DFT results

Compound; Space group; Case; Functional; Remark; Nearest-neighbor Ni-As distance (charge state 0) [Å]; Δr(Ni) from the lattice site, q = 0 [Å]; Nearest-neighbor Ni-As distance (charge state -1) [Å]; Δr(Ni) from the lattice site, q = -1 [Å]
AlAs (aluminum arsenide); -; Ni_Al; DD-RSH-CAM; this charge state isn't settled; 2.45; 0.12; 2.46; 0.10
ordered In0.75Al0.25As; P-43m; Ni_Al, ordered alloy; DD-RSH-CAM; -; 2.48; 0.09; 2.48; 0.11
InAs (indium arsenide); -; Ni_In; hybrid DFT (HSE06); -; 2.45; 0.14; 2.44; 0.08